formula & system & theory & remark & result \\
\hline
H-saturated 4H-SiC(000-1) & neutral P atom on Si's site, 0.98 nm² cell & r²SCAN+rVV10 & this method missed its lab check & total-energy difference E$_{2nd}$ layer − E$_{6th}$ layer 0.19 eV; fourth-layer segregation energy, referenced to the sixth layer, negative if favourable 0.03 eV \\
clean Ga-adatom GaN(0001)-(2×2) surface & neutral As atom on N's site, 1.05 nm² cell & rev-vdW-DF2//r²SCAN+rVV10 & r2SCAN+rVV10 missed its lab check & total-energy difference E$_{2nd}$ layer − E$_{6th}$ layer -1.66 eV \\
H-covered (000-1) surface of GaN & neutral Mg atom on Ga's site, H on three top atoms in four, 1.05 nm² cell & r²SCAN+rVV10 & this method missed its lab check; may include the trapping of the dopant's carrier; the polar slab has an unscreened field & total-energy difference E$_{2nd}$ layer − E$_{6th}$ layer -0.58 eV; fourth-layer segregation energy, referenced to the sixth layer, negative if favourable -0.24 eV \\
GaN (0001) growth surface, 2×2, with N adatoms and H surface coverage & neutral O atom on N's site, 1.05 nm² cell & RPBE//r²SCAN+rVV10 & r2SCAN+rVV10 missed its lab check; the polar slab has an unscreened field & total-energy difference E$_{2nd}$ layer − E$_{6th}$ layer -0.54 eV; fourth-layer segregation energy, referenced to the sixth layer, negative if favourable -0.22 eV \\